DFT-PBEsol run on Sn2SbAuTe5 [P3m1] (remark: doubtful: it includes the strain energy of another functional's geometry) finished: formation energy per atom = -0.12 eV atom⁻¹
PET-OMAD-S (machine-learned potential) run on La2ScGa9 [No. 164] finished: formation energy per atom = -0.48 eV atom⁻¹
MACE-MPA-0 (machine-learned potential) run on Pt3GeO4 [Cm] (remark: doubtful: it includes the strain energy of another functional's geometry) finished: formation energy per atom = -0.32 eV atom⁻¹
PET-OMat-S (machine-learned potential) run on SbBN2 [No. 59] (remark: doubtful: it includes the strain energy of another functional's geometry) finished: formation energy per atom = 0.19 eV atom⁻¹